First-principles data

According to LDA, platinum replacing iridium (Pt(Ir)) in V2MoIr (Fm-3m) (1 in 8) has a density of states within about 0.4 eV of the Fermi energy of 1.205 states/eV per atom.